* amorphous silicon aluminum boron oxynitride (Al/(Si+Al+B) = 0.18, B/(Si+Al+B) = 0.12, N/(N+O) = 0.25): r2SCAN with HSE06's shift (remark: a learned potential made the glass) computed band gap energy by the Tauc method 5.89 eV, n at 633 nm 1.626
* amorphous Si oxynitride with 48% N: r2SCAN with HSE06's shift (remark: a learned potential made the glass) computed band gap energy by the Tauc method 5.11 eV, n at 633 nm 1.772
* amorphous Si₀.₈₈Zr₀.₁₂O₂: r2SCAN with HSE06's shift (remark: a learned potential made the glass) computed band gap energy by the Tauc method 6.54 eV, n at 633 nm 1.512
* amorphous Zr₀.₈Te₀.₂O₂: r2SCAN with HSE06's shift (remark: a learned potential made the glass) computed band gap energy by the Tauc method 4.13 eV, n at 633 nm 2.196
* amorphous Al₀.₅₄Hf₀.₃₆La₀.₁O₁.₆₈: r2SCAN with HSE06's shift (remark: a learned potential made the glass) computed band gap energy by the Tauc method 5.80 eV, n at 633 nm 1.893
* amorphous Ti₀.₅Zr₀.₄₅Hf₀.₀₅O₂: r2SCAN with HSE06's shift (remark: a learned potential made the glass) computed band gap energy by the Tauc method 4.22 eV, n at 633 nm 2.305
* amorphous Si69Al31 oxide: r2SCAN with HSE06's shift (remark: a learned potential made the glass) computed band gap energy by the Tauc method 6.67 eV, n at 633 nm 1.502
* amorphous Si₀.₅Y₀.₄Zr₀.₁O₁.₈: r2SCAN with HSE06's shift (remark: a learned potential made the glass) computed band gap energy by the Tauc method 5.82 eV, n at 633 nm 1.766
* amorphous Ga₀.₁₂Ge₀.₂Te₀.₄₃S₀.₂₅: r2SCAN with HSE06's shift (remark: a learned potential made the glass; this method failed a lab check: Tauc gap, between like materials) computed band gap energy by the Tauc method 0.802 eV
* amorphous silicon magnesium oxynitride (Mg/(Si+Mg) = 0.31, N/(N+O) = 0.25): r2SCAN with HSE06's shift (remark: a learned potential made the glass) computed band gap energy by the Tauc method 5.21 eV, n at 633 nm 1.681
* amorphous Hf56Ti33Bi11 oxide: r2SCAN with HSE06's shift (remark: a learned potential made the glass) computed band gap energy by the Tauc method 4.12 eV, n at 633 nm 2.229
* amorphous Hf40Lu30Zr16Ta14 oxide: r2SCAN with HSE06's shift (remark: a learned potential made the glass) computed band gap energy by the Tauc method 5.10 eV, n at 633 nm 2.073
* amorphous Ta₀.₆Nb₀.₃Y₀.₁O₂.₄: r2SCAN with HSE06's shift (remark: a learned potential made the glass) computed band gap energy by the Tauc method 4.34 eV, n at 633 nm 2.091
* amorphous Ga₀.₂₆Ge₀.₁₂Te₀.₆₂: r2SCAN with HSE06's shift (remark: a learned potential made the glass; this method failed a lab check: Tauc gap, between like materials) computed band gap energy by the Tauc method 0.823 eV
* amorphous silicon yttrium aluminum oxynitride (Y/(Si+Y+Al) = 0.3, Al/(Si+Y+Al) = 0.11, N/(N+O) = 0.34): r2SCAN with HSE06's shift (remark: a learned potential made the glass) computed band gap energy by the Tauc method 4.87 eV, n at 633 nm 1.865
* amorphous aluminum silicon oxynitride (Si/(Al+Si) = 0.5, N/(N+O) = 0.08): r2SCAN with HSE06's shift (remark: a learned potential made the glass) computed band gap energy by the Tauc method 5.93 eV, n at 633 nm 1.602
* amorphous Ge₀.₄₄As₀.₂Sb₀.₀₆S₀.₃: r2SCAN with HSE06's shift (remark: a learned potential made the glass; this method failed a lab check: Tauc gap, between like materials) computed band gap energy by the Tauc method 0.554 eV
* amorphous silicon magnesium oxynitride (Mg/(Si+Mg) = 0.3, N/(N+O) = 0.3): r2SCAN with HSE06's shift (remark: a learned potential made the glass) computed band gap energy by the Tauc method 5.63 eV, n at 633 nm 1.695
* amorphous silicon aluminum boron oxynitride (Al/(Si+Al+B) = 0.23, B/(Si+Al+B) = 0.21, N/(N+O) = 0.36): r2SCAN with HSE06's shift (remark: a learned potential made the glass) computed band gap energy by the Tauc method 5.36 eV, n at 633 nm 1.713
* amorphous Si₀.₄₅Y₀.₃₁Al₀.₂₄O₁.₇₂₅: r2SCAN with HSE06's shift (remark: a learned potential made the glass) computed band gap energy by the Tauc method 6.29 eV, n at 633 nm 1.680
* amorphous Ge₀.₀₆Sb₀.₁₇Se₀.₇₇: r2SCAN with HSE06's shift (remark: a learned potential made the glass; this method failed a lab check: Tauc gap, between like materials) computed band gap energy by the Tauc method 1.40 eV
* amorphous silicon boron oxynitride (B/(Si+B) = 0.2, N/(N+O) = 0.4): r2SCAN with HSE06's shift (remark: a learned potential made the glass) computed band gap energy by the Tauc method 5.17 eV, n at 633 nm 1.683
* amorphous Si₀.₆₇Y₀.₃₃O₁.₈₃₅: r2SCAN with HSE06's shift (remark: a learned potential made the glass) computed band gap energy by the Tauc method 6.47 eV, n at 633 nm 1.663
* amorphous Zr50Ti33Bi17 oxide: r2SCAN with HSE06's shift (remark: a learned potential made the glass) computed band gap energy by the Tauc method 4.02 eV, n at 633 nm 2.304